First-principles data

## Cmcm YGe(111) on P63/mmc TaS2(0001)
r2SCAN+rVV10 results
work of separation: 1.61 J/m2
minimum atom–atom distance between film and substrate: 2.34 Å
ΔΦ (film relative to the substrate): -2.37 eV

## Fm-3m Pt(111) on P63/mmc Be(0001)
r2SCAN+rVV10 results
work of separation: 4.82 J/m2
minimum atom–atom distance between film and substrate: 2.17 Å
ΔΦ (film relative to the substrate): 0.377 eV